Computed values

1. KPtGa2 (R-3m): r2SCAN+rVV10 theoretical density 6.48 g/cm3, energy above the convex hull of competing phases 2 meV per atom, cohesive energy (E_coh) 3.74 eV atom⁻¹, density of states at the Fermi level 0.25 per eV per atom